DFT results

[r²SCAN] Nb7O8 (Cmmm): net moment = 0.00 μB per atom
[r2SCAN+U] Cr5V3O16 (P1): net moment = 0.54 μB per atom
[r²SCAN] Cr (elemental chromium) (Im3̄m): net moment = 0.00 μB per atom
[r2SCAN+U] TlFeCrO₅ (Ima2): net moment = 0.00 μB per atom
[r2SCAN+U+rVV10] KFeO₂ (potassium monoferrite) (P2₁2₁2₁): net moment = 0.00 μB per atom
[r2SCAN+rVV10] Nd2O2(SO4) (C2/c) (remark: 4f moments left out): net moment = 0.00 μB per atom
[GGA-PBE] rhombohedral Bi2Se3 (R-3m): net moment = 0.00 μB per atom
[GGA-PBE] ScMnRh₂ (Fm3̄m): net moment = 1.08 μB per atom
[r2SCAN+rVV10] CsTlI₃ (Pm3̄m): net moment = 0.00 μB per atom
[r²SCAN] Cs₂RbYF₆ (P1̄): net moment = 0.00 μB per atom
[r²SCAN] NaMnGe (P6₃/mmc): net moment = 1.35 μB per atom
[r2SCAN+U] Cs3VI2Br3 (Cmcm): net moment = 0.00 μB per atom
[r2SCAN+rVV10] MnCl₄ (manganese(IV) chloride) (P2/c): net moment = 0.00 μB per atom
[r²SCAN] NaBi (P4/mmm): net moment = 0.00 μB per atom
[GGA-PBE] Nb5ReRu4 (R-3m): net moment = 0.00 μB per atom
[r2SCAN+rVV10] TaOF₃ (tantalum oxide trifluoride) (P4̄): net moment = 0.00 μB per atom
[GGA-PBE] Zr₃Hg (Pm3̄n): net moment = 0.00 μB per atom
[HSEsol] KLiCdS2 (I-4m2): net moment = 0.00 μB per atom
[r2SCAN+rVV10] PtPoO4 (C2/m): net moment = 0.00 μB per atom
[GGA-PBE] NaLa₂RuO₆ (P2₁/c): net moment = 0.00 μB per atom
[r²SCAN] ordered Ba₀.₂₅Ca₀.₇₅ (P4/mmm): net moment = 0.00 μB per atom
[r²SCAN] BaRu₂Ge₂ (I4/mmm): net moment = 0.00 μB per atom
[r2SCAN+D4] H₃P₃O₂Cl₈ (P1): net moment = 0.00 μB per atom
[HSE] FeS (iron monosulfide) (P4/nmm): net moment = 0.00 μB per atom